{"formula": "Ca2Ir2InSn3(010) surface", "sg": "Cm", "case": "6.5 Å thick", "xc": "DFT-HSE06", "remark": "doubtful: it includes the strain energy of another functional's geometry", "γ_surf [J m⁻²]": 1.2}